formula	space group	system	functional	remark	result
zincblende cadmium telluride	No. 216	vacancy–hydrogen complex (V_Te–H_i), charge +1, atom: Cd with 1 H at 1.95 Å and 3 Te at 2.84 to 2.96 Å, 1.9 Å from the defect	PBEsol ΔSCF on r²SCAN geometries	such values missed their lab check, which had only other elements	Cd 3d core-level shift relative to the perfect crystal 0.37 eV
wurtzite gallium nitride	-	cadmium–fluorine complex (CdGa–FN), charge -1, atom: Cd with 3 N at 2.17 to 2.26 Å and 1 F at 2.24 Å, part of the defect	HSE06 ΔSCF on r²SCAN geometries	such values missed their lab check, which had only other elements	ΔEB(Cd 3d) relative to Cd_Ga (q = -1) 0.19 eV
zincblende indium phosphide	No. 216	cadmium–hydrogen complex (Cd_In–H_i), charge 0, atom: Cd with 1 H at 2.14 Å and 3 P at 2.48 Å, part of the defect	HSE06 ΔSCF on r²SCAN geometries	such values missed their lab check, which had only other elements; one k-point can split like atoms by about 0.3 eV	ΔEB(Cd 3d) relative to Cd_In (q = -1) 0.87 eV